WMoGe₂Si₂ in P4/mmm, #123 / PBEsol / softest optical mode frequency at q = 0 (negative if unstable): 136.3 cm-1
GaS in R3̄m, #166, (0001)-plane biaxial strain: +2.4%, cell clamped out of plane / LDA / softest optical mode frequency at q = 0 (negative if unstable): 72.42 cm-1
WC-type CrC in P-6m2 / PBEsol / softest optical mode frequency at q = 0 (negative if unstable): 578.0 cm-1
Y2O3 in R3m / PET-OMat-S+D3(BJ) (machine-learned potential) / softest optical mode frequency at q = 0 (negative if unstable): 100.6 cm-1
Al₃As₂Sb in I4̄m2, #119 / PET-OMAD-S (machine-learned potential) / softest optical mode frequency at q = 0 (negative if unstable): 69.33 cm-1
NaLiTa₂O₆ in R32, #155 / PBE / softest optical mode frequency at q = 0 (negative if unstable): -139.3 cm-1
Pd3Ru3GeSi2 in P-6 / MACE-MPA-0 (machine-learned potential) / softest optical mode frequency at q = 0 (negative if unstable): 75.75 cm-1
PbSi₂CGe₂ in P3m1, #156 / PET-MAD-S 1.6 (machine-learned potential) / softest optical mode frequency at q = 0 (negative if unstable): 61.00 cm-1